According to scalar-relativistic r2SCAN, an isolated pair of neutral H and Ar atoms (lowest electronic state found, the interaction energy over the bare nuclei's repulsion) (remark: not checked against measurements) has a screening function φ(0.25 Å) of 0.303, a screening function φ(0.3 Å) of 0.260, a screening function φ(0.35 Å) of 0.223, a screening function φ(0.4 Å) of 0.190, a screening function φ(0.45 Å) of 0.160 and a screening function φ(0.5 Å) of 0.134. According to scalar-relativistic r2SCAN, an isolated neutral Al–As atom pair (lowest state found, E$_{int}$/V$_{nn}$, with V$_{nn}$ the nuclear repulsion energy) (remark: not checked against measurements) has a screening function φ(0.2 Å) of 0.265, a screening function φ(0.25 Å) of 0.208, a screening function φ(0.3 Å) of 0.163, a screening function φ(0.35 Å) of 0.129, a screening function φ(0.4 Å) of 0.103 and a screening function φ(0.45 Å) of 0.0840. According to scalar-relativistic r2SCAN, an isolated neutral Li–S atom pair (lowest state found, E$_{int}$/V$_{nn}$, with V$_{nn}$ the nuclear repulsion energy) (remark: not checked against measurements) has a screening function φ(1.2 Å) of 0.0123, a screening function φ(1.3 Å) of 0.00732, a screening function φ(1.4 Å) of 0.00323, a screening function φ(1.5 Å) of -1.34e-05 and a screening function φ(1.6 Å) of -0.00253. According to scalar-relativistic r2SCAN, an isolated pair of neutral Ni and Br atoms (lowest electronic state found, the interaction energy over the bare nuclei's repulsion) (remark: not checked against measurements) has a screening function φ(0.6 Å) of 0.0369, a screening function φ(0.7 Å) of 0.0250, a screening function φ(0.8 Å) of 0.0165, a screening function φ(0.9 Å) of 0.0107, a screening function φ(1 Å) of 0.00702 and a screening function φ(1.1 Å) of 0.00469. At the scalar-relativistic r2SCAN level, an isolated neutral Ti–Ni atom pair (lowest state found, E$_{int}$/V$_{nn}$, with V$_{nn}$ the nuclear repulsion energy) (remark: not checked against measurements; r2SCAN's free Ti atom has a configuration that isn't the lowest in CCSD(T)) shows a screening function φ(0.8 Å) of 0.0154, a screening function φ(0.9 Å) of 0.0103, a screening function φ(1 Å) of 0.00675, a screening function φ(1.1 Å) of 0.00425, a screening function φ(1.2 Å) of 0.00255 and a screening function φ(1.3 Å) of 0.00142. At the scalar-relativistic r2SCAN level, an isolated neutral Zr–Pd atom pair (lowest state found, E$_{int}$/V$_{nn}$, with V$_{nn}$ the nuclear repulsion energy) (remark: not checked against measurements; r2SCAN's free Zr atom has a configuration that isn't the lowest in CCSD(T)) shows a screening function φ(1.6 Å) of 0.000436, a screening function φ(1.8 Å) of 6.4e-06, a screening function φ(2 Å) of -0.000188 and a screening function φ(2.2 Å) of -0.000268. According to scalar-relativistic r2SCAN, an isolated neutral Cd–Cs atom pair (lowest state found, E$_{int}$/V$_{nn}$, with V$_{nn}$ the nuclear repulsion energy) (remark: not checked against measurements) has a screening function φ(2.4 Å) of 0.000166, a screening function φ(2.6 Å) of 0.000106, a screening function φ(2.8 Å) of 6.88e-05, a screening function φ(3 Å) of 4.51e-05, a screening function φ(3.25 Å) of 1.78e-05 and a screening function φ(3.5 Å) of 1.32e-06. At the scalar-relativistic r2SCAN level, an isolated neutral He–Re atom pair (lowest state found, E$_{int}$/V$_{nn}$, with V$_{nn}$ the nuclear repulsion energy) (remark: not checked against measurements; lacks spin-orbit coupling, which matters here) shows a screening function φ(3.25 Å) of 8.17e-05. At the scalar-relativistic r2SCAN level, an isolated pair of neutral Kr and Re atoms (lowest electronic state found, the interaction energy over the bare nuclei's repulsion) (remark: not checked against measurements; lacks spin-orbit coupling, which matters here) shows a screening function φ(3 Å) of 1.82e-05, a screening function φ(3.25 Å) of 9.97e-06, a screening function φ(3.5 Å) of 5.09e-06 and a screening function φ(3.75 Å) of 2.21e-06. According to scalar-relativistic r2SCAN, an isolated neutral V–W atom pair (lowest state found, E$_{int}$/V$_{nn}$, with V$_{nn}$ the nuclear repulsion energy) (remark: not checked against measurements; r2SCAN's free V atom has a configuration that isn't the lowest in CCSD(T); lacks spin-orbit coupling, which matters here) has a screening function φ(1 Å) of 0.00494, a screening function φ(1.1 Å) of 0.00314, a screening function φ(1.2 Å) of 0.00192, a screening function φ(1.3 Å) of 0.00110, a screening function φ(1.4 Å) of 0.000555 and a screening function φ(1.5 Å) of 0.000219. At the scalar-relativistic r2SCAN level, an isolated neutral Nb–Xe atom pair (lowest state found, E$_{int}$/V$_{nn}$, with V$_{nn}$ the nuclear repulsion energy) (remark: not checked against measurements) shows a screening function φ(0.8 Å) of 0.0161, a screening function φ(0.9 Å) of 0.0117, a screening function φ(1 Å) of 0.00865, a screening function φ(1.1 Å) of 0.00647, a screening function φ(1.2 Å) of 0.00487 and a screening function φ(1.3 Å) of 0.00367. According to scalar-relativistic r2SCAN, an isolated neutral Be–Se atom pair (lowest state found, E$_{int}$/V$_{nn}$, with V$_{nn}$ the nuclear repulsion energy) (remark: not checked against measurements) has a screening function φ(0.35 Å) of 0.145, a screening function φ(0.4 Å) of 0.121, a screening function φ(0.45 Å) of 0.0998, a screening function φ(0.5 Å) of 0.0816, a screening function φ(0.6 Å) of 0.0550 and a screening function φ(0.7 Å) of 0.0384. According to scalar-relativistic r2SCAN, an isolated neutral O–Sr atom pair (lowest state found, E$_{int}$/V$_{nn}$, with V$_{nn}$ the nuclear repulsion energy) (remark: not checked against measurements) has a screening function φ(1.6 Å) of -0.00112. According to scalar-relativistic r2SCAN, an isolated neutral F–Rb atom pair (lowest state found, E$_{int}$/V$_{nn}$, with V$_{nn}$ the nuclear repulsion energy) (remark: not checked against measurements) has a screening function φ(0.15 Å) of 0.344, a screening function φ(0.2 Å) of 0.268, a screening function φ(0.25 Å) of 0.214, a screening function φ(0.3 Å) of 0.169, a screening function φ(0.35 Å) of 0.134 and a screening function φ(0.4 Å) of 0.108. At the scalar-relativistic r2SCAN level, an isolated neutral Y–Ir atom pair (lowest state found, E$_{int}$/V$_{nn}$, with V$_{nn}$ the nuclear repulsion energy) (remark: not checked against measurements; lacks spin-orbit coupling, which matters here) shows a screening function φ(1.1 Å) of 0.00351, a screening function φ(1.2 Å) of 0.00231, a screening function φ(1.3 Å) of 0.00147, a screening function φ(1.4 Å) of 0.000889, a screening function φ(1.5 Å) of 0.000484 and a screening function φ(1.6 Å) of 0.000205. At the scalar-relativistic r2SCAN level, an isolated neutral As–Ag atom pair (lowest state found, E$_{int}$/V$_{nn}$, with V$_{nn}$ the nuclear repulsion energy) (remark: not checked against measurements) shows a screening function φ(0.3 Å) of 0.128, a screening function φ(0.4 Å) of 0.0804, a screening function φ(0.45 Å) of 0.0647, a screening function φ(0.5 Å) of 0.0511, a screening function φ(0.6 Å) of 0.0332 and a screening function φ(0.7 Å) of 0.0228. According to scalar-relativistic r2SCAN, an isolated neutral Ar–Ga atom pair (lowest state found, E$_{int}$/V$_{nn}$, with V$_{nn}$ the nuclear repulsion energy) (remark: not checked against measurements) has a screening function φ(0.5 Å) of 0.0675, a screening function φ(0.6 Å) of 0.0437, a screening function φ(0.7 Å) of 0.0293, a screening function φ(0.8 Å) of 0.0206, a screening function φ(0.9 Å) of 0.0152 and a screening function φ(1 Å) of 0.0113. At the scalar-relativistic r2SCAN level, an isolated neutral Be–Ar atom pair (lowest state found, E$_{int}$/V$_{nn}$, with V$_{nn}$ the nuclear repulsion energy) (remark: not checked against measurements) shows a screening function φ(0.3 Å) of 0.234, a screening function φ(0.35 Å) of 0.192, a screening function φ(0.4 Å) of 0.158, a screening function φ(0.45 Å) of 0.131, a screening function φ(0.5 Å) of 0.111 and a screening function φ(0.6 Å) of 0.0840. According to scalar-relativistic r2SCAN, an isolated neutral C–Ni atom pair (lowest state found, E$_{int}$/V$_{nn}$, with V$_{nn}$ the nuclear repulsion energy) (remark: not checked against measurements) has a screening function φ(0.1 Å) of 0.489, a screening function φ(0.125 Å) of 0.425, a screening function φ(0.15 Å) of 0.370, a screening function φ(0.2 Å) of 0.280, a screening function φ(0.25 Å) of 0.215 and a screening function φ(0.3 Å) of 0.169. At the scalar-relativistic r2SCAN level, an isolated neutral Ti–Zn atom pair (lowest state found, E$_{int}$/V$_{nn}$, with V$_{nn}$ the nuclear repulsion energy) (remark: not checked against measurements; r2SCAN's free Ti atom has a configuration that isn't the lowest in CCSD(T)) shows a screening function φ(0.9 Å) of 0.0126, a screening function φ(1 Å) of 0.00897, a screening function φ(1.1 Å) of 0.00635, a screening function φ(1.2 Å) of 0.00452, a screening function φ(1.3 Å) of 0.00326 and a screening function φ(1.4 Å) of 0.00235. According to scalar-relativistic r2SCAN, an isolated neutral K–Lu atom pair (lowest state found, E$_{int}$/V$_{nn}$, with V$_{nn}$ the nuclear repulsion energy) (remark: not checked against measurements) has a screening function φ(0.3 Å) of 0.121, a screening function φ(0.35 Å) of 0.0937, a screening function φ(0.4 Å) of 0.0738, a screening function φ(0.45 Å) of 0.0581, a screening function φ(0.5 Å) of 0.0460 and a screening function φ(0.6 Å) of 0.0301. At the scalar-relativistic r2SCAN level, an isolated neutral O–Ag atom pair (lowest state found, E$_{int}$/V$_{nn}$, with V$_{nn}$ the nuclear repulsion energy) (remark: not checked against measurements) shows a screening function φ(1.8 Å) of -0.000653. At the scalar-relativistic r2SCAN level, an isolated pair of neutral He and Cd atoms (lowest electronic state found, the interaction energy over the bare nuclei's repulsion) (remark: not checked against measurements) shows a screening function φ(2.2 Å) of 0.000784, a screening function φ(2.4 Å) of 0.000509, a screening function φ(2.6 Å) of 0.000330, a screening function φ(2.8 Å) of 0.000212, a screening function φ(3 Å) of 0.000136 and a screening function φ(3.25 Å) of 7.84e-05. According to scalar-relativistic r2SCAN, an isolated pair of neutral Tc and Pd atoms (lowest electronic state found, the interaction energy over the bare nuclei's repulsion) (remark: not checked against measurements; r2SCAN's free Tc atom has a configuration that isn't the lowest in CCSD(T)) has a screening function φ(1.6 Å) of 0.000541, a screening function φ(1.8 Å) of 0.000106, a screening function φ(2 Å) of -0.000113 and a screening function φ(2.2 Å) of -0.000209. According to scalar-relativistic r2SCAN, an isolated pair of neutral Kr and Sr atoms (lowest electronic state found, the interaction energy over the bare nuclei's repulsion) (remark: not checked against measurements) has a screening function φ(3.5 Å) of 2.44e-05, a screening function φ(3.75 Å) of 1.66e-05 and a screening function φ(4 Å) of 1.08e-05. According to scalar-relativistic r2SCAN, an isolated pair of neutral Li and Pb atoms (lowest electronic state found, the interaction energy over the bare nuclei's repulsion) (remark: not checked against measurements; lacks spin-orbit coupling, which matters here) has a screening function φ(1.3 Å) of 0.00481, a screening function φ(1.4 Å) of 0.00359, a screening function φ(1.5 Å) of 0.00257, a screening function φ(1.6 Å) of 0.00175, a screening function φ(1.8 Å) of 0.000549 and a screening function φ(2 Å) of -0.000223. According to scalar-relativistic r2SCAN, an isolated pair of neutral Mg atoms (lowest electronic state found, the interaction energy over the bare nuclei's repulsion) (remark: not checked against measurements) has a screening function φ(0.8 Å) of 0.0378, a screening function φ(0.9 Å) of 0.0267, a screening function φ(1 Å) of 0.0195, a screening function φ(1.1 Å) of 0.0149, a screening function φ(1.2 Å) of 0.0118 and a screening function φ(1.3 Å) of 0.00969. According to scalar-relativistic r2SCAN, an isolated pair of neutral Cu and Xe atoms (lowest electronic state found, the interaction energy over the bare nuclei's repulsion) (remark: not checked against measurements) has a screening function φ(2.2 Å) of 5.03e-05, a screening function φ(2.4 Å) of 8.95e-06 and a screening function φ(2.6 Å) of -6.19e-06. According to scalar-relativistic r2SCAN, an isolated pair of neutral Mg and S atoms (lowest electronic state found, the interaction energy over the bare nuclei's repulsion) (remark: not checked against measurements) has a screening function φ(0.9 Å) of 0.0237, a screening function φ(1 Å) of 0.0178, a screening function φ(1.1 Å) of 0.0136, a screening function φ(1.2 Å) of 0.0102, a screening function φ(1.3 Å) of 0.00739 and a screening function φ(1.4 Å) of 0.00498. According to scalar-relativistic r2SCAN, an isolated neutral C–In atom pair (lowest state found, E$_{int}$/V$_{nn}$, with V$_{nn}$ the nuclear repulsion energy) (remark: not checked against measurements) has a screening function φ(1.6 Å) of 0.000393, a screening function φ(1.8 Å) of -0.000747 and a screening function φ(2 Å) of -0.00135. At the scalar-relativistic r2SCAN level, an isolated pair of neutral Be and Ti atoms (lowest electronic state found, the interaction energy over the bare nuclei's repulsion) (remark: not checked against measurements; r2SCAN's free Ti atom has a configuration that isn't the lowest in CCSD(T)) shows a screening function φ(0.6 Å) of 0.0692, a screening function φ(0.7 Å) of 0.0494, a screening function φ(0.8 Å) of 0.0340, a screening function φ(0.9 Å) of 0.0229, a screening function φ(1 Å) of 0.0155 and a screening function φ(1.1 Å) of 0.0107. At the scalar-relativistic r2SCAN level, an isolated neutral Nb–Au atom pair (lowest state found, E$_{int}$/V$_{nn}$, with V$_{nn}$ the nuclear repulsion energy) (remark: not checked against measurements) shows a screening function φ(0.35 Å) of 0.0814, a screening function φ(0.4 Å) of 0.0640, a screening function φ(0.45 Å) of 0.0502, a screening function φ(0.5 Å) of 0.0396, a screening function φ(0.6 Å) of 0.0259 and a screening function φ(0.7 Å) of 0.0175.